{"formula": "Rb₂SnTe₅", "sg": "I4/mcm", "xc": "PBE", "formation energy [eV/atom]": -0.5}
{"formula": "LuYSnC", "sg": "P63mc", "xc": "a learned potential, Reuss's bound at 300 K, on a structure that the potential relaxed and DFT didn't", "Reuss bulk modulus at 300 K by a learned potential [GPa]": 87.6}
{"formula": "Hg₂SnCl₆", "sg": "I-4", "xc": "r2SCAN+rVV10", "formation energy [eV/atom]": -0.9}
{"formula": "AgTaOCl₄", "sg": "C2", "xc": "r2SCAN+rVV10", "formation energy [eV/atom]": -1.6}
{"formula": "wurtzite-stannite Cu₂ZnGeS₄", "sg": "Pmn2₁", "xc": "r2SCAN+rVV10", "remark": "without LO-TO splitting", "highest zone-center phonon frequency [cm-1]": 391}
{"formula": "Ba₂La₂Sb₃", "sg": "I2₁3", "xc": "r²SCAN", "volume [Å³/atom]": 37}
{"formula": "KNbO₂", "sg": "P6₃/mmc", "xc": "r2SCAN+rVV10", "formation energy [eV/atom]": -2.4}
{"formula": "Li₂PtO₂", "sg": "Immm", "case": "temperature: 300, grain: 20", "xc": "r²SCAN", "lattice thermal conductivity in its best direction at 300 K by the Boltzmann equation in r2SCAN [W/(m K)]": 25.94, "lattice thermal conductivity in its worst direction at 300 K by the Boltzmann equation in r2SCAN [W/(m K)]": 7.11, "ratio of the best direction's lattice thermal conductivity to the worst's at 300 K by the Boltzmann equation in r2SCAN": 3.65, "mean lattice thermal conductivity with one isotope of each element at 300 K by the Boltzmann equation in r2SCAN [W/(m K)]": 14.23, "mean width of the phonons, as a share of their frequency, at 300 K by the Boltzmann equation in r2SCAN [%]": 3.7, "free path beyond which half of the heat is carried at 300 K by the Boltzmann equation in r2SCAN [nm]": 28.7}
{"formula": "NaSeH", "sg": "R3m", "xc": "r2SCAN+rVV10", "mean electron effective mass [m_e]": 0.29}
{"formula": "LuInO₂", "sg": "R3m", "xc": "r2SCAN+rVV10", "volume [Å³/atom]": 16}
{"formula": "Zr₄Ni₄Pb₃Bi", "sg": "P-43m", "xc": "r²SCAN", "density [g/cm³]": 9.95, "energy above competing phases [meV/atom]": 5, "cohesive energy [eV/atom]": 4.83, "states at Fermi level [per eV per atom]": 0.29}
{"formula": "Cs2TlHgBr4Cl2", "sg": "I4/mmm", "xc": "r2SCAN+rVV10", "density [g/cm³]": 5.18, "energy above competing phases [meV/atom]": 23, "cohesive energy [eV/atom]": 2.66, "states at Fermi level [per eV per atom]": 0.12}
{"formula": "ZrGeO₃", "sg": "R-3", "xc": "r²SCAN", "hole mass in the lightest direction [mₑ]": 0.74, "hole mass in the heaviest direction [mₑ]": 1.24, "holes' distance to the next band at their edge [eV]": 1.88, "electrons' least distance to the next band, among the states near their edge [eV]": 0.33, "holes' least distance to the next band, among the states near their edge [eV]": 1.43}
{"formula": "BaPbGa₄O₈", "sg": "Imm2", "xc": "HSE06", "volume [Å³/atom]": 15}
{"formula": "HgZnI₄", "sg": "Pban", "xc": "vdW-DF-cx", "density [g/cm³]": 5.67, "energy above competing phases [meV/atom]": -1}
{"formula": "SrZrN₂", "sg": "P6₃mc", "case": "ISPIN = 1", "xc": "r2SCAN+rVV10", "formation energy [eV/atom]": -1.5}
{"formula": "AuSb8", "sg": "P-3m1", "case": "wavelength: 633, thickness: 10", "xc": "PBEsol, from the optical spectrum", "plasma energy of the free electrons [eV]": 4.23}
{"formula": "Y₃SeI₂", "sg": "R-3m", "xc": "r2SCAN+rVV10", "net magnetic moment [μB/atom]": 0.0}
{"formula": "C-type Er₂Si₂O₇", "xc": "PET-OMat, Reuss's bound at 300 K (on a structure that the potential relaxed and DFT didn't)", "Reuss bulk modulus at 300 K by a learned potential [GPa]": 139}
{"formula": "LiRuAl₂", "sg": "Fm-3m", "xc": "r²SCAN", "volume [Å³/atom]": 13}
{"formula": "BiSbO2I2", "sg": "Cm", "xc": "HSE06", "calculated least direct gap [eV]": 2.56}
{"formula": "antifluorite Be₂C", "xc": "LDA", "formation energy [eV/atom]": -0.3, "lab value": "formation enthalpy -117.15 kJ/mol, or -0.40473 eV/atom (298.15 K)"}
{"formula": "Na₃BN₂", "sg": "Immm", "xc": "HSE06", "calculated least direct gap [eV]": 2.59}
{"formula": "KInMo₂O₈", "sg": "R-3", "xc": "HSE06", "calculated band gap [eV]": 5.4}
{"formula": "CsHfF₅", "sg": "Pnma", "xc": "HSE06", "calculated band gap [eV]": 9.2}
{"formula": "cubic RbBH₄", "sg": "F-43m", "xc": "r²SCAN", "net magnetic moment [μB/atom]": 0.0}
{"formula": "β-ZnMoO₄", "xc": "LDA", "formation energy [eV/atom]": -2.1, "lab value": "ZnMoO4 (P-1): formation enthalpy -1139.7 kJ/mol, or -1.9687 eV/atom"}
{"formula": "Ag₂TlSb", "sg": "P-6m2", "xc": "PBEsol", "logarithmic mean energy of the phonons that couple [meV]": 5.9, "London penetration depth without defects [nm]": 39, "coherence length without defects [nm]": 1083, "product of λ and the phonons' mean square energy [meV²]": 38}
{"formula": "LiPd₂Sn", "sg": "Fm-3m", "xc": "r²SCAN", "density [g/cm³]": 9.02, "energy above competing phases [meV/atom]": -52, "cohesive energy [eV/atom]": 3.90, "states at Fermi level [per eV per atom]": 0.37}
{"formula": "BaCuScTe₃", "sg": "Cmcm", "xc": "an independent-particle absorption spectrum (r2SCAN+rVV10, shifted to HSE06's gap)", "birefringence at 589 nm": 0.807, "refractive index at 589 nm": 3.67, "calculated height of the onset of absorption above the band gap [eV]": 0.44}
{"formula": "La₆Pd₁₃Cd₄", "sg": "Im-3m", "xc": "r²SCAN", "calculated band gap [eV]": 0.0}
{"formula": "BaPt₃P", "sg": "P4mm", "xc": "PBEsol", "density [g/cm³]": 13.27, "states at Fermi level [per eV per atom]": 0.63}